According to r²SCAN, Hf2Ti4Ge3N3 in C2/c has a states at Fermi level with spin-orbit coupling of 0.48 per eV per atom. At the r²SCAN level, PuNi2Rb2S4 in #12 shows a states at Fermi level with spin-orbit coupling of 0.47 per eV per atom. At the r²SCAN level, Sr2UHfP4 in P2/m shows a states at Fermi level with spin-orbit coupling of 0.29 per eV per atom. At the r2SCAN+rVV10 level, Sr2LaSnO in P4/mmm shows a states at Fermi level with spin-orbit coupling of 0.46 per eV per atom. At the r²SCAN level, Mo4W5Nb in #123 shows a states at Fermi level with spin-orbit coupling of 0.46 per eV per atom. According to r²SCAN, GaZn3Th in #107 has a states at Fermi level with spin-orbit coupling of 0.30 per eV per atom. At the r²SCAN level, Au11Sc3 in #71 shows a states at Fermi level with spin-orbit coupling of 0.47 per eV per atom. According to r²SCAN, Sn2Au6Ag in #12 has a states at Fermi level with spin-orbit coupling of 0.33 per eV per atom. According to r2SCAN+rVV10, SnAg3Y3Se8 in #166 has a states at Fermi level with spin-orbit coupling of 0.05 per eV per atom. According to r²SCAN, Ga4Pt3NiSr2 in #115 has a states at Fermi level with spin-orbit coupling of 0.49 per eV per atom. At the r²SCAN level, Sr2Au2In in C2/c shows a states at Fermi level with spin-orbit coupling of 0.60 per eV per atom. According to r²SCAN, Mo3Ta in #71 has a states at Fermi level with spin-orbit coupling of 0.43 per eV per atom.